{"compound": "double perovskite CrFeLa₂O₆", "space_group": "No. 14", "method": "HSE06 hybrid DFT", "calculated band gap [eV]": 3.18}
{"compound": "SnBa₃O₄", "space_group": "No. 31", "method": "r2SCAN meta-GGA", "net magnetic moment [μB per atom]": 0.00}